Computed values

TiNi2Al3 in P4/mmm
functional: DFT (r2SCAN)
density of states within about 0.4 eV of the Fermi energy: 0.524 states/eV per atom

NbWSe2Te2 in Cm, point defect Bi_Se (site 1 of 4), 6.25% Bi-doped
functional: hybrid DFT (HSE06)
density of states within about 0.4 eV of the Fermi energy: 0.396 states/eV per atom

CaCoSi in P4/nmm, Au substituting for Co, 1 in 8
functional: DFT (PBEsol)
density of states within about 0.4 eV of the Fermi energy: 0.655 states/eV per atom

Mg2HfZrSb4 in P2/m
functional: DFT (PBEsol)
density of states within about 0.4 eV of the Fermi energy: 0.399 states/eV per atom